First-principles data

Pb2SnS2Se (P3m1), (11-20) facet, 8.5 Å film by DFT-PBE -> mean nearest-neighbor separation 2.727 Å, film thickness measured between the outermost atomic centers 6.590 Å, minimum distance between any two atoms 2.633 Å
MnBi2Se2Te2 (R3m), atomically thin sheet, 2 layers by PBE+D3(BJ) -> mean nearest-neighbor separation 2.867 Å, thickness excluding van der Waals radii 23.53 Å, mean interlayer distance 13.09 Å
ordered In0.5Al0.5N (Pna2_1), (100) facet, 11.5 Å film by DFT-PBE -> mean nearest-neighbor separation 1.923 Å, film thickness measured between the outermost atomic centers 9.741 Å, minimum distance between any two atoms 1.773 Å
ordered WSi0.5Ge1.5 (Amm2), (010) facet, 4.7 Å film by DFT-PBE -> mean nearest-neighbor separation 2.605 Å, film thickness measured between the outermost atomic centers 3.528 Å, minimum distance between any two atoms 2.456 Å